First-principles data

With HISS, we obtain for near-interfacial V_O defect with one Cl atom added, a-HfO2 on a-In2O3 (d_int = 6.5 Å (in a-In2O3, from interface #1)) (remark: one site in one model; a lower structure may be missing; not checked against measurements) a binding energy of Cl relative to a free Cl atom (positive if bound), Fermi level at the VBM of amorphous In2O3 of 0.93 eV, a dissociation energy for release of a free Cl atom, E_F at midgap of a-In2O3 of 2.41 eV and a dissociation energy for release of a free Cl atom, E_F = E_CBM of a-In2O3 of 3.89 eV.